## GaAl<sub>2</sub>As<sub>3</sub> (P3m1), neutral missing As atom (next to 3 Al and 1 Ga), under +1% of biaxial strain in the (0001) plane ({111} on the underlying cubic axes), 54-atom cell, from the pure elements
r2SCAN results
remark: doubtful: it includes the strain energy of another functional's geometry
energy of formation: 4.45 eV